Relaxed structures from a DFT study of the aqueous equilibrium [Ge(H2O)4]²⁺ + C2O4²⁻ ⇌ [Ge(C2O4)(H2O)] + 3 H2O; ligand, in any protonation state: oxalate

They can include metastable forms and fragments. Learned potentials proposed many of the starting structures.

A dissolved species (2 C, 1 Ge, 4 H and 6 O atoms, singlet), relaxed in B3LYP-D4 in a continuum of water:
13
pbc="F F F"
Ge -1.095 0.109 0.784
O -0.651 -0.702 -0.95
C 0.585 -0.555 -1.33
O 1.052 -0.95 -2.385
C 1.472 0.196 -0.286
O 0.823 0.551 0.785
O 2.654 0.404 -0.498
O -0.455 -1.968 1.587
O -1.179 2.101 -0.578
H 0.451 -2.235 1.352
H -2.043 2.176 -1.018
H -0.496 -2.021 2.557
H -1.117 2.895 -0.02

A dissolved species (2 C, 1 Ge, 2 H and 5 O atoms, singlet), relaxed in B3LYP-D4 in a continuum of water:
10
pbc="F F F"
Ge -0.548 -1.651 0.212
O 1.206 -0.779 0.112
C 1.286 0.23 -0.712
O 2.287 0.888 -0.927
C -0.062 0.537 -1.437
O -1.026 -0.273 -1.094
O -0.158 1.448 -2.239
O -1.146 -0.289 1.706
H -0.644 0.546 1.772
H -1.196 -0.658 2.607

A dissolved species (2 C, 1 Ge, 4 H and 6 O atoms, singlet), relaxed in B3LYP-D4 in a continuum of water:
13
pbc="F F F"
Ge 0.472 2.056 0.105
O -1.538 -2.985 0
C -1.574 -1.81 0.281
O -2.565 -1.267 0.967
C -0.448 -0.822 -0.141
O -0.655 0.381 0.259
O 0.502 -1.246 -0.796
O 1.558 1.388 1.434
O 1.655 1.067 -1.38
H 1.454 1.362 -2.286
H 2.123 2.084 1.806
H 1.41 0.101 -1.333
H -2.394 -0.309 1.083

A dissolved species (2 C, 1 Ge, 4 H and 6 O atoms, singlet), relaxed in B3LYP-D4 in a continuum of water:
13
pbc="F F F"
Ge -0.91 0.288 0.864
O -0.787 -0.703 -0.828
C 0.397 -0.722 -1.368
O 0.688 -1.279 -2.412
C 1.472 0.057 -0.543
O 1.002 0.6 0.543
O 2.628 0.124 -0.922
O -0.086 -1.767 1.735
O -1.1 2.151 -0.589
H -0.798 -2.427 1.798
H -2.031 2.387 -0.737
H 0.228 -1.653 2.648
H -0.702 2.943 -0.189

A dissolved species with 12 outer waters (2 C, 1 Ge, 28 H and 18 O atoms, singlet), relaxed in B3LYP-D4 in a continuum of water:
49
pbc="F F F"
Ge -0.764 -0.246 1.731
O 0.114 -1.506 0.468
C 1.38 -1.737 0.663
O 2.06 -2.528 0.034
C 1.985 -0.878 1.813
O 1.117 -0.118 2.403
O 3.174 -0.95 2.09
O -0.546 -2.535 3.175
O -0.292 1.167 0.352
H -0.668 -3.329 2.599
H -0.772 2.056 0.351
H -1.287 -2.562 3.797
H 0.695 1.278 0.076
O 1.712 1.859 4.32
H 1.261 2.667 4.032
H 1.429 1.172 3.679
O -0.905 0.618 -2.416
H -1.183 -0.292 -2.706
H -0.768 0.572 -1.449
O -1.632 -3.232 -0.763
H -2.504 -2.947 -0.445
H -1.003 -2.577 -0.382
O 3.903 2.91 0.808
H 4.045 2.441 1.671
H 3.53 3.772 1.048
O 4.22 1.485 3.126
H 3.431 1.756 3.646
H 3.971 0.59 2.811
O -2.451 2.872 -2.398
H -3.394 2.656 -2.47
H -1.979 2.007 -2.496
O 2.127 1.241 -0.426
H 2.753 1.897 -0.028
H 2.086 1.415 -1.396
O -0.781 -4.72 1.492
H -1.43 -5.381 1.776
H -1.14 -4.349 0.656
O -1.629 -1.859 -3.244
H -1.658 -2.419 -2.438
H -2.555 -1.833 -3.577
O -1.57 3.438 0.124
H -2.314 3.544 0.738
H -1.981 3.298 -0.769
O 1.611 1.456 -3.124
H 0.68 1.16 -2.967
H 1.535 2.356 -3.476
O -4.218 -1.676 -4.257
H -4.516 -2.492 -4.689
H -4.881 -1.514 -3.567

A dissolved species with 12 outer waters (2 C, 1 Ge, 26 H and 17 O atoms, singlet), relaxed in B3LYP-D4 in a continuum of water:
46
pbc="F F F"
Ge -2.162 -3.585 -0.702
O -0.667 -2.424 -1.388
C -1.025 -1.425 -2.134
O -0.275 -0.612 -2.653
C -2.566 -1.332 -2.335
O -3.229 -2.274 -1.745
O -3.058 -0.425 -2.994
O -2.421 -2.44 0.857
H -2.246 -1.409 0.724
H -1.99 -2.744 1.727
O 4.089 2.967 0.6
H 4.338 2.393 -0.16
H 4.174 3.889 0.27
O 1.45 2.109 0.378
H 1.635 1.355 -0.23
H 2.344 2.486 0.557
O 1.659 -2.367 0.16
H 2.21 -3.151 0.012
H 0.856 -2.495 -0.392
O -1.997 -0.009 0.445
H -2.837 0.511 0.502
H -1.36 0.366 1.111
O 0.967 -1.662 2.694
H 1.287 -1.953 1.803
H 1.727 -1.745 3.29
O 4.562 1.164 -1.484
H 3.68 0.723 -1.526
H 4.686 1.565 -2.358
O -4.381 1.318 0.456
H -4.956 1.007 1.171
H -4.827 1.025 -0.378
O -0.144 0.864 2.211
H 0.3 0.017 2.438
H 0.493 1.34 1.621
O -1.289 -3.104 3.098
H -1.074 -4.048 3.154
H -0.416 -2.636 3.035
O 4.28 5.637 -0.237
H 5.177 5.887 -0.511
H 3.731 5.821 -1.015
O 2.095 -0.035 -1.273
H 1.342 -0.2 -1.881
H 2.114 -0.84 -0.709
O -5.469 0.533 -1.95
H -4.697 0.126 -2.402
H -6.111 -0.187 -1.859
